Simulation summary

[r²SCAN+rVV10] alpha-cristobalite SiO2 (101) surface, single silanol coverage 4.9 /nm², reaction O-Hf(NEtMe)3* + H2 → O-HfH(NEtMe)2* + HNEtMe (co-reactant's ligand exchange; following O-H* + Hf(NEtMe)4 → O-Hf(NEtMe)3* + HNEtMe; the grafted Hf is bonded to one O and one OH of the surface), periodic surface cell, 1.63 nm²: bond distance of the new Hf-H bond in the product state = 1.89 Å
[LAK + Landauer transport] fcc Cu(111) / Zr-terminated CuAl2-type Zr2Si(110) junction, layers listed bottom to top, 13:3 commensurate supercell, up to 1.4% strain, close-packed directions misaligned by 11° between successive crystals (remark: the same calculation in r2SCAN missed its lab check on sharp joins of pure metals; an idealized interface): area-specific resistance = 3.92 fΩ m², 1 − T̄ for electrons incident from the lower Cu (T̄ = mean transmission probability) = 85.3 %, average reflection probability of electrons arriving from the overlying Zr2Si = 42.9 %, Landauer conductance per unit area = 0.1636 ×10¹⁵ S/m²
[HSE06 on r²SCAN geometries] In-Zn-O in the amorphous phase (In:Zn at. ratio 1:2), Zn atom (bonded to 4 O; 3.32 Å from the defect) at an O vacancy holding one H (charge -1; as H on metal; the missing O was bonded to 1 In and 2 Zn; nearest metals Zn at 1.8 Å, Zn at 2.0 Å, In at 2.2 Å, In at 3.2 Å and Zn at 3.3 Å) (remark: such values missed their lab check; a learned potential made the glass; it may ionize in a larger cell; metals trap two of the electrons, and in HSE06 such forms are almost never as stable as charge +1): ⁶⁷Zn C_Q = 26.2 MHz
[RPBE at r²SCAN's lattice] bixbyite In2O3 (Ia-3, no. 206), Ga-for-In substitution next to H in an interstitial position, defect charge +1, C1 point symmetry: length of the defect's H-O bond = 0.992 Å, H···O distance from the defect H atom to the nearest acceptor it points toward = 1.752 Å
[HSE06 (relaxed in HSE06)] O at an interstitial site in amorphous In-Ga oxide (In:Ga = 1:1 at. ratio), site of a peroxide dumbbell at defect charge 0, one O lying 1.90 Å from Ga and 2.43 Å from In, its partner 2.12 and 2.14 Å from two In atoms (remark: a learned potential made the glass; not checked against measurements, and a related check on crystals missed; one site in one model): effective two-electron correlation energy (U_eff) = -0.72 eV
[rev-vdW-DF2] AlH2(CH2CHCH2) on the Al/Co-terminated (110) surface of CoAl (remark: this method missed its lab check on binding energies; some starts fell apart, so it may be short-lived): harmonic Gibbs free energy of adsorption at 10 Pa and 200 °C = -2.34 eV, harmonic Gibbs free energy of adsorption at 10 Pa and 300 °C = -2.09 eV, harmonic Gibbs free energy of adsorption at 10 Pa and 400 °C = -1.84 eV
[r²SCAN+rVV10] one Mo adatom on Mo(110) with substitutional Zn at x = 0.25 in the first atomic layer (remark: not checked against measurements; the added element's arrangement is assumed): adatom migration barrier for hopping in the most favorable direction = 1.320 eV, activation energy for adatom exchange with a surface atom = 1.202 eV
[HSE06 on r²SCAN geometries] a-InGaZnO4 (low density, 4.75 g/cc), O atom (bonded to 2 In and 1 Zn; to 3 In without the defect; 2.48 Å from the defect) at interstitial H (charge -1; as a hydroxyl; nearest metals Ga at 2.4 Å, In at 2.5 Å, Zn at 2.7 Å, In at 2.9 Å and In at 3.0 Å) (remark: such values missed their lab check; a learned potential made the glass; metals trap two of the electrons, and in HSE06 such forms are almost never as stable as charge +1): ¹⁷O quadrupolar coupling constant C_Q = 5.11 MHz
[r²SCAN-D4//ωB97X-D3(BJ)] the gas-phase dissociation AlMe(OEt) → Al(OEt) + CH3 (remark: not checked against measurements): bond strength (BDE, 0 K) = 1.48 eV
[HSE06 on r²SCAN geometries] In-Ga-O in the amorphous phase (In:Ga at. ratio 3:1), In atom (neighbours O at 2.14, 2.19, 2.21, 2.25 and 2.34 Å; nearest metal Ga at 3.04 Å; 2.11 Å from the defect) at an O vacancy (charge +1; the missing O was bonded to 1 In and 2 Ga; nearest metals Ga at 1.7 Å, In at 2.1 Å, Ga at 2.4 Å, Ga at 2.7 Å and Ga at 3.5 Å) (remark: a learned potential made the glass; this form is never the stable one in HSE06): Ns↑ − Ns↓ in the atom's PAW sphere = 0.049 electrons, p contribution to the atom's net spin in its projector augmented-wave (PAW) sphere = 0.039 electrons, d contribution to the atomic spin moment inside the PAW sphere = 0.010 electrons
[PBEsol on r²SCAN+rVV10 geometries] potassium substituted for lead at the head-to-tail 90° (101) domain boundary in tetragonal PbTiO3, q = -1, defect at (x, y, z) = (0, 0, 0) in the nonpolar parent cell, 1 defect/89 Å² of DW (remark: not checked against measurements; the periodic cell distorts the wall's potential step; uncorrected for its images' field, which can attract the wall; a lower bound): overall energy barrier for the domain wall to pass the defect, easier direction = 0.115 eV, overall activation energy for the domain wall to cross the defect, harder direction = 0.169 eV
[rev-vdW-DF2] clean Si(001)-2×1, band of the bend of SiH bonded to two Cl and Si (the lower in wavenumber of 2 such; one mode per cell) at the reacting site after the step SiH2Cl2(g) → SiHCl2* + H* (at the two atoms of one dimer (bare Si and bare Si)), 2.4 nm² cell (remark: the product may have lower forms): harmonic frequency = 712 1/cm
[ωB97M-V//ωB97X-D3(BJ)] the gas-phase dissociative electron attachment e⁻ + ReO3(OH) → ReO3⁻ + OH (remark: not checked against measurements): thermochemical threshold Eth(0 K) = 0.89 eV
[B3LYP-D4/C-PCM with no outer waters] MoF5(H2O)⁻ (aq), six-coordinate octahedral, total spin 1: max. harmonic vib. freq. = 3797 1/cm
[RPBE on r²SCAN+rVV10 geometries] one Pd atom on free-standing monolayer 1H-MoS2 with two neighbouring S vacancies in the upper face (remark: the same calculation in r2SCAN+rVV10 missed its lab check): binding energy at the most stable site, relative to the free atom (positive = bound) = 3.20 eV, transition-state energy for penetration relative to the free atom = 1.65 eV, energy of the most strongly bound site measured from the adatom state on the pristine sheet = -1.67 eV, transition-state energy for passing through the sheet, relative to an adatom on the pristine sheet = 3.18 eV
[a collision-limit estimate on ωB97M(2)//PBE0-D3(BJ)] the gas-phase reaction SbMeCl2 → SbCl2 + Me (remark: not checked against measurements): upper-bound log10 k(p→∞) at 200 °C, with k in s⁻¹ = -10.1, upper-bound log10 k(p→∞) at 300 °C, with k in s⁻¹ = -5.2, upper-bound log10 k(p→∞) at 400 °C, with k in s⁻¹ = -1.8